Simulation summary

Within rev-vdW-DF2, an ordered monolayer of the sulfonic acid C6H6O3S (R-SO3H → RSO3* + H*, R = phenyl, H* on a surface anion) on clean α-Al2O3(0001) surface (2-molecule cell, 3.41 molecules/nm²) is found to have a mean number of adsorbate–substrate bonds of 1.5 per molecule and a mean d(O_mol–Al_surf) of 1.84 angstrom.
An ordered monolayer of the sulfonic acid C6H6O3S (R-SO3H → RSO3* + ½ H2, R = phenyl) on unmodified copper (111) (1-molecule cell, 3.64 molecules/nm²) was studied in rev-vdW-DF2, where its mean number of adsorbate–substrate bonds equals 2 per molecule and its mean d(O_mol–Cu_surf) equals 2.01 angstrom.